compound, space group, functional, atomic volume [Å³/atom]
AsP₅, Cm, rev-vdW-DF2, 20.0